First-principles data

At the PBEsol on HSE06 geometries level, Ag_Zn–Li_i in ZnO (charge +1, spin 1/2, about Cs symmetry, nucleus: Zn with 4 O at 1.94 to 2.03 Å, 2.79 Å from the atom with the most spin) (remark: the isotropic part lacks core polarization) shows an a_iso(⁶⁷Zn) of -6.24 MHz and a ⁶⁷Zn dipolar hyperfine coupling T (A∥ = a_iso + 2T) of -1.73 MHz.